First-principles data

| Compound | Case | Theory | Remark | Result |
|---|---|---|---|---|
| an isolated pair of neutral Se and Ru atoms | lowest electronic state found, head-on collision, by centre-of-mass energy | scalar-relativistic LDA | not checked against measurements | closest-approach distance at 1000 eV 0.631 Å; closest-approach distance at 3000 eV 0.4564 Å |
| InGaZnO4 with an amorphous structure | O atom (bonded to 1 In and 2 Ga; 3.86 Å from the defect) at an O vacancy holding two H (charge +2; as one H on metal and a hydroxyl; the missing O was bonded to 3 In and 1 Zn; nearest metals In at 1.8 Å, Zn at 2.0 Å, In at 2.4 Å, In at 2.6 Å and Ga at 3.5 Å) | r2SCAN | such values missed their lab check; a learned potential made the glass; includes a lasting rearrangement of the glass | ¹⁷O QCC (C_Q) 4.69 MHz; EFG asymmetry parameter η 0.37 |
| AlI3* on Mo(111) | - | detailed balance with unit sticking on optB88-vdW//rev-vdW-DF2 | the same calculation in rev-vdW-DF2 missed its lab check on binding energies | log10 of the desorption rate constant in s⁻¹ at 200 °C -30.5; log10 of the desorption rate constant in s⁻¹ at 300 °C -22.2; log10 of the desorption rate constant in s⁻¹ at 400 °C -16.4 |
| reaction AlH3I* + Cu* → AlH2I* + CuH* on Cu(111) | - | RPBE//rev-vdW-DF2 | this method puts whole depositions too far uphill; a bond is so stretched that an adsorbate may be little more than its pieces | reaction energy with each species adsorbed separately 0.04 eV |